Computed values

With LDA+SOC, we obtain for Sb in Pm-3m an average Fermi velocity of 15.61 10⁵ m/s.
Calculations on IrCu in P-6m2, no. 187 with GGA-PBEsol yield an average Fermi velocity of 3.037 10⁵ m/s, an isotropic shear modulus μ (Hill approximation) of 97.05 GPa, an E_VRH of 259.6 GPa, a single-crystal elastic constant C11 of 474.9 GPa, a single-crystal elastic constant C12 of 223.1 GPa and a single-crystal elastic constant C13 of 157.7 GPa.
Calculations on AlCuAg2 in P3m1, no. 156 (under uniaxial strain of +1.6% in the [11-20] direction) with GGA-PBEsol (remark: doubtful) yield an average Fermi velocity of 9.123 10⁵ m/s.
Calculations on gold (Au) in Im-3m, no. 229 with r²SCAN yield an average Fermi velocity of 14.64 10⁵ m/s, a single-crystal elastic constant C11 of 144.4 GPa, a single-crystal elastic constant C12 of 154.2 GPa and a single-crystal elastic constant C44 of 54.89 GPa.
Calculations on PbSnSbBi in R3m (at 1.5 GPa) with WC (remark: doubtful) yield an average Fermi velocity of 8.558 10⁵ m/s.
Calculations on rock-salt SnSb in Fm-3m with r2SCAN+rVV10 yield an average Fermi velocity of 14.31 10⁵ m/s, an isotropic shear modulus μ (Hill approximation) of 31.32 GPa, an E_VRH of 80.29 GPa, a single-crystal elastic constant C11 of 137.8 GPa, a single-crystal elastic constant C12 of 23.00 GPa and a single-crystal elastic constant C44 of 20.38 GPa.
Calculations on CdCu2 in I4/mmm with GGA-PBEsol (remark: doubtful) yield an average Fermi velocity of 11.17 10⁵ m/s.
With GGA-PBEsol, we obtain for Heusler AlFe2Mn in Fm-3m, no. 225 (constrained to the VFe2Al lattice) an average Fermi velocity of 1.228 10⁵ m/s and a largest on-site spin moment of 2.259 μ_B.
With DFT-LDA, we obtain for δ-WN in P-6m2 (+1% biaxial strain in the (0001) plane) an average Fermi velocity of 7.197 10⁵ m/s, a strain energy of 4.297 meV/atom and a direction-averaged in-plane stress σ_ip (positive for tension) of 6.806 GPa.
With DFT-LDA, we obtain for Hf2PtCu in P4/mmm an average Fermi velocity of 3.486 10⁵ m/s.
With TPSS, we obtain for BaPb in Cmcm (remark: doubtful) an average Fermi velocity of 3.563 10⁵ m/s.
Calculations on germanium antimonide (GeSb) in Fm-3m, no. 225 with GGA-PBEsol yield an average Fermi velocity of 14.30 10⁵ m/s, an isotropic shear modulus μ (Hill approximation) of 36.93 GPa, an E_VRH of 94.37 GPa, a single-crystal elastic constant C11 of 175.8 GPa, a single-crystal elastic constant C12 of 18.19 GPa and a single-crystal elastic constant C44 of 21.01 GPa.
Calculations on NiPtS2 in Pmmm, no. 47 (-1.5% equibiaxial strain in (001)) with GGA-PBEsol (remark: doubtful) yield an average Fermi velocity of 2.803 10⁵ m/s.
Calculations on elemental silver (Ag) in Im-3m, no. 229 with GGA-PBE yield an average Fermi velocity of 13.63 10⁵ m/s, a single-crystal elastic constant C11 of 83.42 GPa, a single-crystal elastic constant C12 of 92.15 GPa and a single-crystal elastic constant C44 of 53.32 GPa.
With PBE+D3(BJ), we obtain for In2NP in P-6m2, no. 187 an average Fermi velocity of 2.286 10⁵ m/s.
Calculations on tin monoselenide (SnSe) in P4_2/mmc, no. 131 (constrained to the PtSe lattice) with DFT-LDA yield an average Fermi velocity of 6.712 10⁵ m/s.